harmonic transition-state theory on optB88-vdW//rev-vdW-DF2 predicts that cleavage of Si₃H₈* into SiH₃SiH₂SiH₂* and H* on CoSi(100) with Co/Si termination and 1.9 preadsorbed Cp per nm² (A = 1.56 nm²) (remark: the same calculation in rev-vdW-DF2 missed its lab check on clean surfaces' barriers; an adsorbate has partly split) has a base-10 logarithm of the per-site reverse rate constant in s⁻¹ at 300 °C and unit coverages of 7.8.
r2SCAN+rVV10 predicts that Mn_1 on Nb(110) (remark: this method missed its lab check on metal adatoms) has an E_ad, free-atom reference (negative for exothermic adsorption) of -3.058 eV.
r2SCAN predicts that H_i near the a-HfO₂/a-Al₂O₃ interface (depth of 1.9 Å in amorphous Al₂O₃ from interface 1, 1 O neighbor(s) in charge state +1, 2 Al neighbor(s) in charge state -1, E_F = E_VBM of a-HfO₂, referenced to molecular H₂) (remark: one site in one model; not checked against measurements) has a defect formation energy E_f for q = +1 of -2.72 eV.
G0W0@ωB97X-D3(BJ)//ωB97X-D3(BJ) predicts that gaseous InMe2(iBu) (name: isobutyldimethylindium) (remark: not checked against measurements) has an ionization energy of occupied level 8, counted from the highest, degenerate levels grouped of 13.8 eV, an ionization energy of occupied level 9, counted from the highest, degenerate levels grouped of 14.8 eV, an ionization energy of occupied level 10, counted from the highest, degenerate levels grouped of 15.7 eV, an ionization energy of occupied level 11, counted from the highest, degenerate levels grouped of 18.3 eV, an ionization energy of occupied level 12, counted from the highest, degenerate levels grouped of 21.2 eV and an ionization energy of occupied level 13, counted from the highest, degenerate levels grouped of 21.5 eV.
binary-encounter-Bethe (BEB) theory on G0W0 levels//ωB97X-D3(BJ) gives gaseous PO2I (name: iododioxophosphorus) (remark: not checked against measurements) a Maxwellian EII rate coefficient at kT_e = 2 eV of 1.8e-16 m³/s, a Maxwellian EII rate coefficient at kT_e = 3 eV of 1.7e-15 m³/s, a Maxwellian EII rate coefficient at kT_e = 5 eV of 1.2e-14 m³/s and a Maxwellian EII rate coefficient at kT_e = 10 eV of 6.8e-14 m³/s.
PBEsol with a finer k-mesh on r2SCAN+rVV10 geometries predicts that a shorted thin-film capacitor of wurtzite-structured Al₀.₆₇Sc₀.₃₃N(0001) with Ti-terminated TiN(111) as top and bottom electrodes (8 cation planes thick, ordered alloy with zigzag chains of the rarer cation, rock-salt TiN strained to fit the film, abrupt single-domain model, with Hf in place of all the outermost cations at its top interface) (remark: not checked against measurements; the electrode is strained by up to 5.6%) has an energy of the up-polarized state relative to the down-polarized state of -0.76 J/m².
HSE06 predicts that Pt on Si's site near the interface of pseudomorphic Si0.75Ge0.25 on Si(001) (2.1 Å into the Si0.75Ge0.25 from interface 1, at a site bonded to 4 Si, Fermi level at the VBM of Si0.75Ge0.25, against fcc Pt and Si) (remark: one site in one model; a hybrid's energy for a metal is a doubtful reference; not checked against measurements) has a defect formation energy E_f for q = +2 of 0.48 eV, a defect formation energy E_f for q = +1 of 0.29 eV, a defect formation energy E_f for q = 0 of 0.29 eV, a defect formation energy E_f for q = -1 of 0.94 eV and a defect formation energy E_f for q = -2 of 1.90 eV.
ωB97M-V/SMD//B3LYP-D4 gives H₃O⁺-mediated hydrolytic rupture of the Ti–N bond of the oxidized titanium nitride surface model TiF₃-NH₂ in aqueous acid (hydrolysis in 1 M etchant with 3 extra explicit solvent waters) (remark: this method missed its lab check; includes the metal's uptake of water; the metal may hold too few waters) an E_elec(RC) rel. to isolated reactants of -169.6 kJ/mol, a transition-state electronic energy for Ti–N bond cleavage relative to separated reactants of -104.9 kJ/mol and a ΔE_elec of the product complex vs. separated reactants of -199.8 kJ/mol.
r2SCAN+rVV10 predicts that PH₃ adsorbed on the clean β-Si₃N₄(10-10) surface (associative (non-dissociative) adsorption at 0.76 nm⁻²) has a shortest P-Si bond length between adsorbate and surface of 2.34 Å and a largest Δd(P-H) on adsorption of -0.014 Å.
r2SCAN with a full core hole gives an O atom (neighbours In at 2.19 Å (which has 5 O), In at 2.21 Å (5 O), In at 2.23 Å (6 O), In at 2.34 Å (5 O)) in amorphous In-Zn mixed oxide with a molar In-to-Zn ratio of 5:1 (melt-quench model no. 4, without defects, 1 eV smearing, energy calibration from the experimental ZnO peak position) (remark: not checked against measurements; a learned potential made the glass) an O K-edge absorption intensity at the top of peak 1 of 2 (as a cross section) of 1.12 Mb and an oxygen K-edge photoabsorption cross section at peak 2 of 2 of 0.87 Mb.
r2SCAN predicts that Si_P at the Ga core of the 30° Shockley partial dislocation in GaP (F-43m) (Burgers vector 1/6⟨112⟩, line along ⟨110⟩, glide plane (111), core structure: glide set, with its core atoms paired along the line, one defect per 15.4 Å of line) (remark: this method missed its lab check in Si; includes the potential of a charged line, which depends on the cell) has a binding energy to the dislocation in charge state -1 (positive = attractive) of 0.14 eV.
r2SCAN on r2SCAN+rVV10 geometries gives B_Ga at the 180° domain wall parallel to (11-20) in hexagonal wurtzite GaN (armchair inversion domain boundary, defect charge state 0, one defect per 114 Å² of wall area, wall kept planar as it moves) (remark: not checked against measurements) an energy barrier for the domain wall to step through the defect in the easier direction of 2.225 eV, a harder-direction activation barrier for a domain-wall step across the defect of 2.225 eV, a maximum cumulative energy rise as the domain wall passes the defect, easier direction of 2.522 eV, an overall energy barrier for the domain wall to pass the defect, harder direction of 2.522 eV and a total barrier to moving the same area of domain wall with no defect present of 2.256 eV.
r2SCAN on r2SCAN+rVV10 geometries predicts that an F atom (bonded to Si of the surface; F-surface Si 1.64 Å) of reacted F2 (split into 2 × F (on Si)) on Si(111), with one Cl on each top Si atom (coverage 0.87 per nm²) (remark: other products may be lower) has a Q_Bader of F (ground state) of -0.91 e, a final-state partial charge on F from Bader analysis, including the charge of the core hole of -0.12 e and a core-hole-induced increase in the adsorbate's Bader electron count (overestimates CT) of 0.19.
r2SCAN-D4/SMD//B3LYP-D4 gives the wet-etch step in which HF in water breaks the Hf-O bond of the HfO₂ cluster model HfF₃-OHf(OH)₃ (3 additional explicit waters, etchant concentration 1 mol/L, via initial coordination of the entering group to the metal) (remark: this method missed its lab check; includes the metal's uptake of water; the metal may hold too few waters; forms with a further bridge, which can be much lower, were left out) a complexation free energy at 25 °C (reactant complex minus separated reactants) of -105.6 kJ/mol, a G(TS1) − G(separated reactants) for Hf–F bond formation with H transfer at 25 °C of -77.8 kJ/mol, a relative Gibbs energy ΔG of the intermediate (bond uncleaved, incoming non-water group bound to the metal, 25 °C, separated reactants as zero) of -163.5 kJ/mol, a ΔG(isolated reactants → transition state 2) for cleavage of the Hf–O bond at 25 °C of -103.7 kJ/mol and a ΔG_PC relative to isolated reactants (T = 25 °C) of -125.9 kJ/mol.
rev-vdW-DF2 predicts that an ordered monolayer of the carboxylic acid C12H24O3 (R-COOH → RCOO* + ½ H2, R = 11-hydroxyundecyl) on bare Pt(111) surface (5 molecules/nm², 1 per cell) (remark: this kind of calculation missed its lab check) has a monolayer thickness (top atom of the uncoated surface to top atom of the molecules, excluding H) of 15.4 Å.
PBEsol ΔSCF on HSE06 geometries gives an O atom (bonded to 1 C at 1.45 Å and 1 Al at 1.76 Å with an angle of 138°; 2.4 Å from the defect's centre; 0.6 Å into the amorphous Al2O3 from the interface at the C face (000-1) of 4H-SiC) at an O vacancy (charge 0; 1.8 Å into the amorphous Al2O3 from the interface at the C face (000-1) of 4H-SiC) in a stack of Al₂O₃/4H-SiC(0001) interface (remark: atoms' shifts narrowly missed their lab check; one small model of the interface) an O 1s core-level shift relative to the same atom in the defect-free structure of 0.21 eV, an initial-state component of the O 1s CLS vs. the same atom in the defect-free cell of 0.36 eV and a ΔE_B^final(O 1s), screening term only, vs. the same atom without the defect of -0.15 eV.
r2SCAN gives an additional O atom in a-Ni₆₀Nb₄₀ (avg. over cells, w/o ZPE) (remark: not checked against measurements; a most stable site has a host atom moved to another place, and a lower one may have been missed; a learned potential made the glass) a solution energy E_sol at the lowest-energy site (per atom, referenced to triplet O₂ gas) of -3.61 eV.
rev-vdW-DF2 gives fluorine transfer from adsorbed SiCl₂F₂ to the Si-terminated HfSi(210) surface (b < c < a setting) to form adsorbed SiCl₂F (remark: not checked against measurements) an energy of reaction with all species adsorbed separately of -1.72 eV.
DD-RSH-CAM gives an Au dopant on an Al site (AuAl) in Al₃InP₄ (P-43m) (atomically ordered alloy) a shortest Au–P bond length, q = -1 of 2.46 Å, an Au off-site displacement, q = -1 of 0.00 Å, a shortest Au–P bond length, q = -2 of 2.46 Å and an Au off-site displacement, q = -2 of 0.01 Å.
r2SCAN-D4/SMD//B3LYP-D4 predicts that the Si-H bond of SiF₃-H broken by aqueous OH⁻ in the presence of N(CH₃)₄⁺ (with 3 extra water molecules treated explicitly, 1 mol L⁻¹ preassembled etchant, via an associative pathway) (remark: this method missed its lab check) has a relative free energy ΔG of the adduct IM1 at 25 °C (separated reactants taken as zero) of -79.0 kJ/mol, a Gibbs free energy of the second intermediate (adduct) relative to the separated reactants at 25 °C of -46.8 kJ/mol, a Gibbs energy of the third transition state relative to the separated reactants (Si-H breaks and 3 H transfers, 25 °C) of 2.1 kJ/mol and a ΔG_PC relative to isolated reactants (T = 25 °C) of -162.5 kJ/mol.
rev-vdW-DF2 gives an interstitial F atom beneath the Rh(100) surface (F: 1.7 at./nm², strongest-binding site 2.15–4.3 Å deep) (remark: this method missed its lab check on pure metals) a reaction energy for HF(g) → F(absorbed) + ½ H₂(g) (negative if exothermic) of 5.17 eV and an energy difference ΔE with respect to F at the surface adsorption site of 5.38 eV.
optB88-vdW on rev-vdW-DF2 geometries predicts that an ordered monolayer of the sulfonic acid C8H18O3S (R-SO3H → RSO3* + H*, R = octyl, H* on a surface anion) on pristine RuO₂(110) (2.55 molecules/nm², 1 per cell) (remark: not checked against measurements; r2SCAN+rVV10's magnetism here may be an artefact; without spin, though the layer may be magnetic) has a SAM formation energy per molecule vs the unfunctionalized surface and gas-phase precursor (negative if exothermic) of -4.02 eV.
harmonic transition-state theory on optB88-vdW//rev-vdW-DF2 gives CH₃CH₂I* dissociation to CH₃CHI* + H* on CO/Ir(111) with 7.8 CO species/nm² (A = 1.03 nm²) (remark: the same calculation in rev-vdW-DF2 missed its lab check on clean surfaces' barriers; the layer rearranges into a higher form than its reference, and a lower one may exist; an adsorbed state may be short-lived; the barrier may be too high, as the path starts above the reactants' lowest state) a base-10 logarithm of the per-site reverse rate constant in s⁻¹ at 300 °C and unit coverages of 4.3.
r2SCAN+rVV10 gives the reaction O-H* + Si2Cl6 → O-Si(SiCl3)Cl2* + HCl (first ligand exchange; SiCl3 = trichlorosilyl) on hydroxylated anatase TiO₂(001) (4.7 terminal OH nm⁻²) (surface supercell of 1.28 nm²) (remark: not checked against measurements; a more strongly bound state lies off this path) an adsorption energy before reaction (negative if bound) of -0.64 eV.